Compound  Symmetry  Theory  Field gradient Vzz (Au) [×10²¹ V/m²]  Field gradient's asymmetry (Au)
CuAuSn3  P-1, #2  r2SCAN  -6.11  0.23